Calculated properties

compound, case, theory, remark, result
amorphous InZnO_x (In/Zn = 1/2), "Zn atom (bonded to 4 O; to 3 O without the defect; 3.75 Å from the defect) at interstitial H (charge -1; as H on metal; nearest metals Zn at 1.6 Å, Zn at 1.7 Å, In at 2.8 Å, Zn at 2.8 Å and Zn at 3.3 Å)", LAK on r²SCAN geometries, such values missed their lab check; a learned potential made the glass; usually not the lowest form at this charge, electric quadrupole interaction constant C_Q(⁶⁷Zn) -21.8 MHz
β-Si3N4(0001) with 6.0 OH and 6.0 NH per nm², "band of the antisymmetric Si-O stretch of O bonded to two Si (one mode per cell) at the reacting site after the step O-H* + SiMe3(NMe2) → O-SiMe3* + HNMe2, 1.5 nm² cell", r²SCAN+rVV10, such values missed their lab check in r2SCAN+rVV10; the product may have lower forms, "harmonic frequency 1054 1/cm; harmonic freq. (deuterated, H → D) 1051 1/cm"
Ge(111) with a single hydrogen atom chemisorbed on each first-layer germanium atom, "etch step (*Ge)SiI3 + H(g) → *Ge• + SiHI3(g) (H• breaking the last Si-Ge back bond, from the Si side), periodic slab with a lateral area of 1.25 nm²", r²SCAN+rVV10, "this method missed its lab check on barriers; a lower path may exist; any barrier to the etchant's arrival is left out; for an etchant aimed at that atom, though a free one may go elsewhere; semilocal DFT tends to lower or remove radicals' barriers", "transition-state energy relative to the separated reactants -0.79 eV; reverse barrier from the adsorbed products 0.56 eV; ΔE_overall (maximum of later-state minus earlier-state energy, incl. desorption) 0.42 eV"
single Al adatom at a triangular-microfacet step edge (B step) on the (0001) face of Mg, -, PBEsol, "the same calculation in r2SCAN+rVV10 missed its lab check on metal adatoms; the adatom is metastable, as it's lower once it enters or rearranges the surface", E_ads(step foot) relative to the gas-phase atom (negative = exothermic) -3.253 eV
CH₂OH on Rh(211) in the presence of preadsorbed acac (1.7 ligands/nm²), "1.78 nm² cell, acac: acetylacetonate", RPBE//rev-vdW-DF2, the same calculation in rev-vdW-DF2 missed its lab check on clean surfaces; the clean surface's cell may differ in width, shift in adsorption energy vs. the clean surface (positive if weaker) 0.15 eV
amorphous InZnO_x (In/Zn = 5/1), "H atom (neighbours In at 1.83 Å (which has 5 O), In at 2.27 Å (5 O), In at 2.40 Å (5 O); nearest O at 2.70 and 2.81 Å) at interstitial H (charge -1; as H on metal; nearest metals In at 1.8 Å, In at 2.3 Å, In at 2.4 Å, In at 3.6 Å and In at 3.7 Å)", r²SCAN, "such values missed their lab check, which had only other elements; a learned potential made the glass; usually not the lowest form at this charge; includes a lasting rearrangement of the glass", ²H C_Q 0.046 MHz; electric field gradient asymmetry parameter 0.45
decomposition of SiH₃N(CH₃)₂* to N(CH₃)₂* + SiH₃* on Si-covered Ru/Si-terminated RuSi(110) (CsCl structure type) at 14.4 Si/nm², simulation cell of 0.97 nm² in the surface plane, harmonic transition-state theory on RPBE//rev-vdW-DF2, "the reactant is unbound in this method, so this means little", lg(k_fwd/s⁻¹) at 200 °C 5.2; lg(k_fwd/s⁻¹) at 300 °C 6.3; lg(k_fwd/s⁻¹) at 400 °C 7.2
gaseous InMe2(OH), name: hydroxodimethylindium, G0W0@ωB97X-D3(BJ)//ωB97X-D3(BJ), -, "E_B of occupied level 1 (numbered from the HOMO, degenerate levels grouped) 9.7 eV"